Computed values

Within transition-state theory on ωB97M(2)//PBE0-D3(BJ), the gas-phase reaction V(OtBu)4 + H2O → V(OH)(OtBu)3 + tBuOH (remark: not checked against measurements; the barrier from the reactants' complex may be much higher) is found to have a log10 of the pseudo-first-order rate constant in s⁻¹ at 100 Pa of co-reactant and 200 °C of -3.2, a log10 of the pseudo-first-order rate constant in s⁻¹ at 100 Pa of co-reactant and 300 °C of -2.3 and a log10 of the pseudo-first-order rate constant in s⁻¹ at 100 Pa of co-reactant and 400 °C of -1.7.
the gas-phase reaction Sn(NEtMe)4 + NH3 → Sn(NH2)(NEtMe)3 + HNEtMe was studied in transition-state theory on ωB97M(2)//PBE0-D3(BJ) (remark: not checked against measurements; the barrier from the reactants' complex may be much higher), where its log10 of the pseudo-first-order rate constant in s⁻¹ at 100 Pa of co-reactant and 200 °C equals -3.2, its log10 of the pseudo-first-order rate constant in s⁻¹ at 100 Pa of co-reactant and 300 °C equals -2.3 and its log10 of the pseudo-first-order rate constant in s⁻¹ at 100 Pa of co-reactant and 400 °C equals -1.7.
Within transition-state theory on ωB97M(2)//PBE0-D3(BJ), the gas-phase reaction SiHMe3 + HF → SiHMe2F + CH4 (remark: not checked against measurements; the barrier from the reactants' complex may be much higher) is found to have a log10 of the pseudo-first-order rate constant in s⁻¹ at 100 Pa of co-reactant and 200 °C of -14.0, a log10 of the pseudo-first-order rate constant in s⁻¹ at 100 Pa of co-reactant and 300 °C of -11.0 and a log10 of the pseudo-first-order rate constant in s⁻¹ at 100 Pa of co-reactant and 400 °C of -8.9.
the gas-phase reaction Ge(OtBu)4 + HF → GeF(OtBu)3 + tBuOH was studied in transition-state theory on ωB97M(2)//PBE0-D3(BJ) (remark: not checked against measurements; the barrier from the reactants' complex may be much higher), where its log10 of the pseudo-first-order rate constant in s⁻¹ at 100 Pa of co-reactant and 200 °C equals -2.4, its log10 of the pseudo-first-order rate constant in s⁻¹ at 100 Pa of co-reactant and 300 °C equals -1.5 and its log10 of the pseudo-first-order rate constant in s⁻¹ at 100 Pa of co-reactant and 400 °C equals -0.9.
Within transition-state theory on ωB97M-V//PBE0-D3(BJ), the gas-phase reaction AlH3(NMe3) + H2O → AlH2(OH)(NMe3) + H2 (remark: not checked against measurements; the barrier from the reactants' complex may be much higher) is found to have a log10 of the pseudo-first-order rate constant in s⁻¹ at 100 Pa of co-reactant and 200 °C of -0.7, a log10 of the pseudo-first-order rate constant in s⁻¹ at 100 Pa of co-reactant and 300 °C of 0.0 and a log10 of the pseudo-first-order rate constant in s⁻¹ at 100 Pa of co-reactant and 400 °C of 0.4.
the gas-phase reaction HfEt4 + H2O → HfEt3(OH) + C2H6 was studied in transition-state theory on ωB97M(2)//PBE0-D3(BJ) (remark: not checked against measurements; the reactants first form a complex; the barrier from the reactants' complex may be much higher), where its log10 of the pseudo-first-order rate constant in s⁻¹ at 100 Pa of co-reactant and 200 °C equals 3.2, its log10 of the pseudo-first-order rate constant in s⁻¹ at 100 Pa of co-reactant and 300 °C equals 2.9 and its log10 of the pseudo-first-order rate constant in s⁻¹ at 100 Pa of co-reactant and 400 °C equals 2.8.
Within transition-state theory on ωB97M-V, the gas-phase reaction Ni(dmap)2 + NH3 → Ni(NH2)(dmap) + Hdmap (dmap: 1-dimethylamino-2-propoxo) (remark: not checked against measurements; the saddle lies below the separated products; unsure, as CCSD(T) disagrees; a ground state's spin is unsure; spin-contaminated; the products need a change of spin; the barrier from the reactants' complex may be much higher) is found to have a log10 of the pseudo-first-order rate constant in s⁻¹ at 100 Pa of co-reactant and 200 °C of -5.4, a log10 of the pseudo-first-order rate constant in s⁻¹ at 100 Pa of co-reactant and 300 °C of -4.0 and a log10 of the pseudo-first-order rate constant in s⁻¹ at 100 Pa of co-reactant and 400 °C of -3.0.
Within transition-state theory on ωB97M-V//PBE0-D3(BJ), the gas-phase reaction SiH3(NSi2H6) + H2O → SiH3(OH) + disilazane (NSi2H6: disilylamido) (remark: not checked against measurements; the barrier from the reactants' complex may be much higher) is found to have a log10 of the pseudo-first-order rate constant in s⁻¹ at 100 Pa of co-reactant and 200 °C of -9.6, a log10 of the pseudo-first-order rate constant in s⁻¹ at 100 Pa of co-reactant and 300 °C of -7.4 and a log10 of the pseudo-first-order rate constant in s⁻¹ at 100 Pa of co-reactant and 400 °C of -5.9.
the gas-phase reaction PdCp(allyl) + H2O → PdCp(OH) + propene was studied in transition-state theory on ωB97M-V//PBE0-D3(BJ) (remark: not checked against measurements; the saddle lies below the separated products; unsure, as CCSD(T) disagrees; a ground state's spin is unsure; the products need a change of spin; the barrier from the reactants' complex may be much higher), where its log10 of the pseudo-first-order rate constant in s⁻¹ at 100 Pa of co-reactant and 200 °C equals -9.3, its log10 of the pseudo-first-order rate constant in s⁻¹ at 100 Pa of co-reactant and 300 °C equals -7.3 and its log10 of the pseudo-first-order rate constant in s⁻¹ at 100 Pa of co-reactant and 400 °C equals -5.8.
Within transition-state theory on r²SCAN-D4//PBE0-D3(BJ), the gas-phase reaction Co(MeCp)(CO)2 + H2 → CoH(CO)2 + MeCpH (remark: not checked against measurements; the saddle lies below the separated products; a ground state's spin is unsure; the products need a change of spin; oxidative addition wasn't searched) is found to have a log10 of the pseudo-first-order rate constant in s⁻¹ at 100 Pa of co-reactant and 200 °C of -17.4, a log10 of the pseudo-first-order rate constant in s⁻¹ at 100 Pa of co-reactant and 300 °C of -13.6 and a log10 of the pseudo-first-order rate constant in s⁻¹ at 100 Pa of co-reactant and 400 °C of -11.0.
Within transition-state theory on ωB97M-V//PBE0-D3(BJ), the gas-phase reaction Co(acac)3 + H2 → CoH(acac)2 + Hacac (acac: acetylacetonato) (remark: not checked against measurements; oxidative addition wasn't searched) is found to have a log10 of the pseudo-first-order rate constant in s⁻¹ at 100 Pa of co-reactant and 200 °C of -13.8, a log10 of the pseudo-first-order rate constant in s⁻¹ at 100 Pa of co-reactant and 300 °C of -10.3 and a log10 of the pseudo-first-order rate constant in s⁻¹ at 100 Pa of co-reactant and 400 °C of -7.9.
the gas-phase reaction SiH3(NEt2) + NH3 → SiH3(NH2) + HNEt2 was studied in transition-state theory on ωB97M(2)//PBE0-D3(BJ) (remark: not checked against measurements; the barrier from the reactants' complex may be much higher), where its log10 of the pseudo-first-order rate constant in s⁻¹ at 100 Pa of co-reactant and 200 °C equals -11.1, its log10 of the pseudo-first-order rate constant in s⁻¹ at 100 Pa of co-reactant and 300 °C equals -8.9 and its log10 of the pseudo-first-order rate constant in s⁻¹ at 100 Pa of co-reactant and 400 °C equals -7.3.